r²SCAN+U run on ZrTi2O6(1-13) slab (P1) finished: surface energy = 1.20 J/m²
r²SCAN+rVV10 run on Cu3AsTe4 (I-42m), (110) surface finished: surface energy = 0.46 J/m²
DFT (r2SCAN) run on MgMn2S4 (I41/amd), (110) surface (remark: may be polar) finished: surface energy = 0.60 J/m²
DFT (r2SCAN) run on Mg2Ga(10-12) slab (P-62c) (remark: perhaps lowered by a distortion) finished: surface energy = 0.76 J/m²
r²SCAN+rVV10 run on HgCd4S5(132) slab (I-4) finished: surface energy = 0.54 J/m²
DFT (r2SCAN) run on LiMgAlH6(11-21) slab (P321) finished: surface energy = 0.61 J/m²
DFT (r2SCAN) run on Au2RhIn (P4/mmm), (113) surface (remark: perhaps lowered by a distortion) finished: surface energy = 1.13 J/m²
DFT (r2SCAN) run on LaMnRhSi2(103) slab (I-4m2) finished: surface energy = 1.41 J/m²
DFT (r2SCAN) run on Hf6Co23 (Fm-3m), (111) surface finished: surface energy = 2.58 J/m²
DFT (r2SCAN) run on half-Heusler ScPtSb(210) slab (F-43m) finished: surface energy = 1.46 J/m²
DFT (r2SCAN) run on Ca2Nb2O7(010) slab (Cmcm) (remark: perhaps lowered by a distortion) finished: surface energy = 0.80 J/m²
r²SCAN+rVV10 run on As16S17(110) slab (P2) finished: surface energy = 0.14 J/m²
DFT (r2SCAN) run on Sc4Pd7Ge6 (Im-3m), (110) surface finished: surface energy = 1.47 J/m²
DFT (r2SCAN) run on NiRh3Zn4(104) slab (P4/mmm), non-spin-polarized finished: surface energy = 1.87 J/m²
DFT (r2SCAN) run on Y3Pd (Pnma), (031) surface finished: surface energy = 1.07 J/m²
DFT (r2SCAN) run on HfMnGe (P-62m), (0001) surface finished: surface energy = 2.12 J/m²
DFT (r2SCAN) run on Cs3AsS4(411) slab (I-43m) (remark: may be polar) finished: surface energy = 0.27 J/m²
DFT (r2SCAN) run on SrAl2As2O7 (R32), (01-12) surface finished: surface energy = 0.96 J/m²
DFT (r2SCAN) run on BaMg2Sb2(10-11) slab (P-3m1) finished: surface energy = 0.40 J/m²
DFT (r2SCAN) run on ScMgCo4B4(001) slab (P4/mmm), non-spin-polarized finished: surface energy = 1.62 J/m²
r²SCAN+rVV10 run on AlSiTe3(0001) slab (P-31m) finished: surface energy = 0.14 J/m²
r²SCAN+rVV10 run on Cs2RbYBr6(110) slab (Fm-3m) finished: surface energy = 0.16 J/m²
r²SCAN+rVV10 run on GeSi7(311) slab (P-43m) finished: surface energy = 1.58 J/m²
DFT (r2SCAN) run on Lu2Mo4O15 (P21/c), (100) surface (remark: may be polar) finished: surface energy = 0.83 J/m²